Simulation summary

Formula	Symmetry	Theory	ω$_p$ [eV]	rms electron group velocity at E$_F$ [×10⁵ m/s]	Figure of merit ρ$_{0λ}$ [×10⁻¹⁶ Ω m²]	Lowest plasma frequency ω$_p$ [eV]	Largest principal plasma frequency [eV]	ρλ along the most favorable axis [×10⁻¹⁶ Ω m²]
Bi1 Ge1 Pd5	#123	DFT (r2SCAN)	4.17	5.33	16.0	4.09	4.21	15.1